Calculated properties

Calculations on Al0.75Sc0.25N in the NaCl (B1) structure with 6.25% hafnium on the metal sites and compensating metal vacancies on 2.08% of them (stress-free, one quasi-random Al32Sc12Hf3N48 cell) with PBEsol (remark: the same calculation in HSE06 missed its lab check) yield a calculated E_gap (counting any defect levels) of 1.1 eV.